Simulation summary

| Compound | Symmetry | Method | Remark | Largest spin moment on one atom [μB] |
|---|---|---|---|---|
| MnSrBaTeO6 | F-43m, No. 216 | BEEF-vdW | not the ground state | 4.422 |